Computed values

| Formula | System | Method | Remark | Reaction energy ΔE for V_O (charge 0) + ½N$_2$ → filled site (charge -1) with E$_F$ at the conduction band minimum (negative if favourable) [eV] | Reaction energy ΔE for V_O (charge +2) + ½N$_2$ → filled site (charge -1) with E$_F$ at the conduction band minimum (negative if favourable) [eV] |
|---|---|---|---|---|---|
| single N-for-O substitution in an amorphous InGaZnO$_4$ model obtained by cooling at 3 K ps⁻¹ | O site with Ga–O = 1.85 Å and Zn–O = 2.03, 2.07, 2.09 Å before defect formation | DFT-r2SCAN | a learned potential made the glass; not checked against measurements, and a related check on crystals missed; one site in one model | -0.29 | 0.39 |